First-principles data

crystal & space group & functional & lowest optical phonon frequency at Γ (imaginary shown as negative) [cm^-1] \\
\hline
PtIr₃Sn₄ & R3, No. 146 & PET-OMat-S (machine-learned potential) & 44.37 \\